At the DFT (r2SCAN) level, a (001)-oriented SiGe surface (space group C2/c) (7.2-Å-thick slab passivated with hydrogen) shows a centre-to-centre vertical distance between the film's highest and lowest atoms other than hydrogen of 6.891 angstrom and a smallest separation between two non-hydrogen atoms of 2.301 angstrom.

At the DFT-PBE level, a (110)-oriented C surface (space group Fd-3m) (16.4-Å-thick slab passivated with hydrogen) shows a centre-to-centre vertical distance between the film's highest and lowest atoms other than hydrogen of 15.11 angstrom and a smallest separation between two non-hydrogen atoms of 1.524 angstrom.